DFT results

Y$_4$BS$_3$ (#65) | r2SCAN+rVV10 | density ρ: 4.62 g/cm³ | formation energy with respect to competing phases: 12 meV/atom | cohesive energy E$_c$: 6.03 eV atom⁻¹ | electronic density of states at the Fermi level N(E$_F$): 0.25 per eV per atom
Zr$_6$CO$_2$ (#162) | r2SCAN | density ρ: 6.71 g/cm³ | formation energy with respect to competing phases: 71 meV/atom | cohesive energy E$_c$: 6.79 eV atom⁻¹ | electronic density of states at the Fermi level N(E$_F$): 0.82 per eV per atom
TiPd2Zn (I4/mmm) | r2SCAN | density ρ: 9.32 g/cm³ | formation energy with respect to competing phases: -22 meV/atom | cohesive energy E$_c$: 4.22 eV atom⁻¹ | electronic density of states at the Fermi level N(E$_F$): 0.32 per eV per atom
PtICl (#166) | r2SCAN+rVV10 | density ρ: 6.94 g/cm³ | formation energy with respect to competing phases: 58 meV/atom | cohesive energy E$_c$: 3.31 eV atom⁻¹
stannite Cu2ZnGeSe4 (I-42m) | r2SCAN | density ρ: 5.54 g/cm³ | formation energy with respect to competing phases: 8 meV/atom | cohesive energy E$_c$: 3.34 eV atom⁻¹; vs experimental value: density 5.48 g/cm³ (stannite, pycnometry)
Ca$_2$NiRh$_3$ (#166) | r2SCAN | density ρ: 7.31 g/cm³ | formation energy with respect to competing phases: -1 meV/atom | electronic density of states at the Fermi level N(E$_F$): 0.78 per eV per atom
Zr2Co3Ga (P63/mmc) | r2SCAN | density ρ: 8.09 g/cm³ | formation energy with respect to competing phases: 45 meV/atom | cohesive energy E$_c$: 5.07 eV atom⁻¹ | electronic density of states at the Fermi level N(E$_F$): 0.47 per eV per atom
Bi2WO6 (Aea2) | r2SCAN | density ρ: 9.24 g/cm³ | formation energy with respect to competing phases: -44 meV/atom | cohesive energy E$_c$: 5.11 eV atom⁻¹; vs experimental value: Bi2WO6 (Pca21): density 9.5 g/cm³
fcc Ir (Fm-3m) | r2SCAN+rVV10 | density ρ: 22.67 g/cm³ | formation energy with respect to competing phases: 0 meV/atom | cohesive energy E$_c$: 7.60 eV atom⁻¹ | electronic density of states at the Fermi level N(E$_F$): 0.86 per eV per atom; vs experimental value: density 22.4 g/cm³ (from specific gravity), cohesive energy 6.93 eV per atom (fcc, 0 K)
Ca$_{16}$Bi$_{31}$ScO$_{64}$ (#8) | r2SCAN+rVV10 | density ρ: 7.22 g/cm³ | cohesive energy E$_c$: 4.63 eV atom⁻¹
AgAuTe (C2/m) | r2SCAN+rVV10 | density ρ: 9.90 g/cm³ | formation energy with respect to competing phases: 21 meV/atom | cohesive energy E$_c$: 3.22 eV atom⁻¹ | electronic density of states at the Fermi level N(E$_F$): 0.11 per eV per atom
YIrGa$_3$ (#62) | r2SCAN | density ρ: 8.74 g/cm³ | formation energy with respect to competing phases: 58 meV/atom | cohesive energy E$_c$: 4.67 eV atom⁻¹ | electronic density of states at the Fermi level N(E$_F$): 0.32 per eV per atom
SbO(AsO4) (P212121) | r2SCAN | density ρ: 4.61 g/cm³ | formation energy with respect to competing phases: -77 meV/atom | cohesive energy E$_c$: 4.19 eV atom⁻¹
SiSe (Cmc21) | r2SCAN | density ρ: 3.47 g/cm³ | formation energy with respect to competing phases: 54 meV/atom | cohesive energy E$_c$: 3.94 eV atom⁻¹
NaSrYWO6 (P21) | r2SCAN | density ρ: 5.95 g/cm³ | formation energy with respect to competing phases: 11 meV/atom | cohesive energy E$_c$: 6.16 eV atom⁻¹
W$_2$Al (#140) | r2SCAN | density ρ: 14.31 g/cm³ | cohesive energy E$_c$: 6.33 eV atom⁻¹ | electronic density of states at the Fermi level N(E$_F$): 0.457 per eV per atom